First-principles data

Task: estimate the r2SCAN result for Mg2Fe3Ni9P7 (P-6).
Answer: largest atomic moment 1.73 μB and lead of parallel spins over the best other order -62 meV per magnetic atom

Task: estimate the r2SCAN result for Sr2Pd12P7 (P-3).
Answer: formation energy -0.7 eV/atom

Task: estimate the r2SCAN result for Cs3Ge8Si15 (Pm-3n).
Answer: density 4.04 g/cm³, energy above competing phases 95 meV/atom, cohesive energy 3.95 eV/atom and states at Fermi level 0.39 per eV per atom

Q: What does BEEF-vdW, on RPBE's structures give for the (001) surface of Zr12Si8SeS3 (Pmm2)?
A: The adsorption energy of O by BEEF-vdW is -0.54 eV.